Calculated properties

r2SCAN meta-GGA predicts that HfY₅N₅ (C2/m, monoclinic) has a density of 6.80 g/cm³, an energy above competing phases of 76 meV/atom, a cohesive energy of 6.37 eV/atom and a states at Fermi level of 0.27 per eV per atom.